Calculated properties

- Cu2CoMo in P4/mmm, same cell size and shape as MoCoNi2: PBEsol mean nearest-neighbour distance 2.482 Å, average distance from the Cu site to its 12 nearest neighbors 2.529 Å
- ZnSn2CdO4 in Imm2, same cell size and shape as MgSn2ZnO4: HSE06+D3 mean nearest-neighbour distance 2.080 Å, average distance from the Cd site to its 4 nearest neighbors 2.223 Å